First-principles data

DFT-r2SCAN run on GaPdNiLa in R3m finished: field gradient Vzz (Ga) = 9.56 ×10²¹ V/m², field gradient's asymmetry (Ga) = 0.00, quadrupole coupling size (Ga) = 39.5 MHz, highest NQR line (Ga) = 19.8 MHz
DFT-r2SCAN run on Mn₅Mo₅Si₆ in Amm2 finished: states at the Fermi level per eV per atom of its element (Mo 4d) = 0.82, states at the Fermi level per eV per atom of its element (Mn 3d) = 0.60, states at the Fermi level per eV per atom of its element (Si 3p) = 0.11
DFT-r2SCAN run on Pb₂In₃RhLa₃ in P6̄2m finished: mean Bader charge (La) = 1.40 e, mean Bader charge (Rh) = -1.21 e, mean Bader charge (In) = -0.15 e, mean Bader charge (Pb) = -1.27 e
DFT-r2SCAN run on PtIr₂Ti in P4/mmm finished: nearest neighbours (Ir–Pt) = 2.73 Å, nearest neighbours (Ti–Ir) = 2.73 Å
r2SCAN+rVV10 run on RhPBr₂ in P3m1 finished: bulk modulus = 42 GPa
DFT-r2SCAN run on Ga₃CrV₁₂ in Pmmm finished: field gradient Vzz (Cr) = -0.59 ×10²¹ V/m², field gradient's asymmetry (Cr) = 0.66, quadrupole coupling size (Cr) = 2.13 MHz, highest NQR line (Cr) = 1.14 MHz
r2SCAN+U run on K2UI5 in Pnma finished: field gradient Vzz (K) = 0.57 ×10²¹ V/m², field gradient's asymmetry (K) = 0.89, quadrupole coupling size (K) = 0.829 MHz, highest NQR line (K) = 0.466 MHz
r2SCAN+rVV10 run on FeIrSb6 in C2/m finished: mean Bader basin volume (Fe) = 13.6 Å³, mean Bader basin volume (Ir) = 22.5 Å³, mean Bader basin volume (Sb) = 26.5 Å³
DFT-HSE06 run on Al₂Se₃ in Imm2 finished: theoretical least direct gap = 2.38 eV, theoretical band gap with spin-orbit coupling = 2.38 eV [measured: Al2Se3 (defect wurtzite, P63mc): band gap = 3.1 eV (300 K); Al2Se3 (wurtzite, P63mc): band gap = 3.1 eV (298 K)]
DFT-r2SCAN run on Ag3Zn5 in Cmmm finished: nearest neighbours (Ag–Zn) = 2.72 Å, nearest neighbours (Zn–Zn) = 2.76 Å
DFT-HSE06 run on Cu₂Tl₂RbF₇ in I4/mmm finished: sizes of the largest moments within atomic spheres (Cu) = 0.83 μB
r2SCAN+U run on MnNpO4 in Cmmm finished: nearest neighbours (Mn–O) = 1.96 Å, nearest neighbours (Np–O) = 1.97 Å
DFT-r2SCAN run on Zn₃V₄Ta₂N₃ in C2/c finished: nearest neighbours (V–N) = 1.94 Å, nearest neighbours (Ta–N) = 2.19 Å, nearest neighbours (Zn–Zn) = 2.54 Å
r2SCAN+rVV10 run on La₄As₃S in Cmmm finished: band centre from the Fermi level (filled shells, As 4p) = -2.37 eV, electrons per atom (filled shells, S 3p) = 4.6, band centre from the Fermi level (filled shells, S 3p) = -4.25 eV
DFT-r2SCAN run on FeAsP in P2₁/c finished: field gradient Vzz (Fe) = 10.3 ×10²¹ V/m², field gradient's asymmetry (Fe) = 0.95, field gradient Vzz (As) = -18.9 ×10²¹ V/m², field gradient's asymmetry (As) = 0.81, quadrupole coupling size (As) = 142 MHz, highest NQR line (As) = 78.3 MHz
DFT-r2SCAN run on Ba3ZnSi3 in Imm2 finished: field gradient Vzz (Zn) = 10.6 ×10²¹ V/m², field gradient's asymmetry (Zn) = 0.30, quadrupole coupling size (Zn) = 31.3 MHz, highest NQR line (Zn) = 9.23 MHz